Computed values

r2SCAN meta-GGA predicts that MnPd2Sc3 in Pmmm has an elastic tensor component C11 of 142 GPa, an elastic tensor component C12 of 68.2 GPa, an elastic tensor component C13 of 75.4 GPa, an elastic tensor component C22 of 152 GPa, an elastic tensor component C23 of 67.4 GPa and an elastic tensor component C33 of 134 GPa. r2SCAN meta-GGA gives Au3LaSi2 in C2/m an elastic tensor component C11 of 161 GPa, an elastic tensor component C12 of 59.1 GPa, an elastic tensor component C13 of 86.2 GPa, an elastic tensor component C22 of 142 GPa, an elastic tensor component C23 of 71.6 GPa and an elastic tensor component C33 of 144 GPa. r2SCAN+rVV10 predicts that Al5Sb3Te3 in Pmm2 has an elastic tensor component C11 of 87.3 GPa, an elastic tensor component C12 of 13.2 GPa, an elastic tensor component C13 of 28.0 GPa, an elastic tensor component C22 of 86.4 GPa, an elastic tensor component C23 of 28.6 GPa and an elastic tensor component C33 of 60.8 GPa. r2SCAN meta-GGA gives AlB12C2 in Cm an elastic tensor component C46 of 31.3 GPa. r2SCAN meta-GGA gives inverse spinel magnesium gallate in Imma an elastic tensor component C11 of 340 GPa, an elastic tensor component C12 of 89.4 GPa, an elastic tensor component C13 of 150 GPa, an elastic tensor component C22 of 357 GPa, an elastic tensor component C23 of 150 GPa and an elastic tensor component C33 of 294 GPa. r2SCAN meta-GGA gives B4Ta3Ti in Pmm2 an elastic tensor component C44 of 238 GPa, an elastic tensor component C55 of 211 GPa and an elastic tensor component C66 of 276 GPa. r2SCAN meta-GGA gives La3Rh7Cu2 in R-3m an elastic tensor component C11 of 227 GPa, an elastic tensor component C12 of 133 GPa, an elastic tensor component C13 of 100 GPa, an elastic tensor component C33 of 236 GPa, an elastic tensor component C44 of 35.0 GPa and an elastic tensor component C14 of 16.0 GPa. r2SCAN meta-GGA predicts that NSSc4Se2 in P2/m has an elastic tensor component C44 of 84.6 GPa, an elastic tensor component C55 of 71.8 GPa, an elastic tensor component C66 of 79.6 GPa, an elastic tensor component C15 of -11.8 GPa, an elastic tensor component C25 of 17.5 GPa and an elastic tensor component C35 of -0.5 GPa. r2SCAN meta-GGA gives ScMgZr2N in P4/mmm an elastic tensor component C11 of 248 GPa, an elastic tensor component C12 of 75.0 GPa, an elastic tensor component C13 of 61.1 GPa, an elastic tensor component C33 of 201 GPa, an elastic tensor component C44 of 86.8 GPa and an elastic tensor component C66 of 75.4 GPa. r2SCAN meta-GGA predicts that Cu2P7 in C2/m has an elastic tensor component C11 of 150 GPa, an elastic tensor component C12 of 40.4 GPa, an elastic tensor component C13 of 41.6 GPa, an elastic tensor component C22 of 175 GPa, an elastic tensor component C23 of 22.4 GPa and an elastic tensor component C33 of 176 GPa. r2SCAN meta-GGA gives Sc5Co in C2/m an elastic tensor component C44 of 41.6 GPa, an elastic tensor component C55 of 34.5 GPa, an elastic tensor component C66 of 37.8 GPa, an elastic tensor component C15 of -5.1 GPa, an elastic tensor component C25 of -5.1 GPa and an elastic tensor component C35 of 9.6 GPa. r2SCAN meta-GGA gives ordered Ga0.6Al0.4 in P-1 an elastic tensor component C45 of 0.7 GPa, an elastic tensor component C46 of 0.4 GPa and an elastic tensor component C56 of 0.4 GPa. r2SCAN meta-GGA gives La9Al3O2 in P-3m1 an elastic tensor component C11 of 93.3 GPa, an elastic tensor component C12 of 28.8 GPa, an elastic tensor component C13 of 29.8 GPa, an elastic tensor component C33 of 84.1 GPa, an elastic tensor component C44 of 30.7 GPa and an elastic tensor component C14 of 1.7 GPa. r2SCAN meta-GGA predicts that NbSi in Pnma has an elastic tensor component C11 of 284 GPa, an elastic tensor component C12 of 153 GPa, an elastic tensor component C13 of 127 GPa, an elastic tensor component C22 of 278 GPa, an elastic tensor component C23 of 141 GPa and an elastic tensor component C33 of 384 GPa. r2SCAN meta-GGA predicts that CuGa5PtSr in Imm2 has an elastic tensor component C11 of 128 GPa, an elastic tensor component C12 of 62.7 GPa, an elastic tensor component C13 of 38.0 GPa, an elastic tensor component C22 of 146 GPa, an elastic tensor component C23 of 54.7 GPa and an elastic tensor component C33 of 144 GPa. r2SCAN meta-GGA gives filled skutterudite Co4GaSb12 an elastic tensor component C11 of 192 GPa, an elastic tensor component C12 of 40.7 GPa and an elastic tensor component C44 of 47.3 GPa.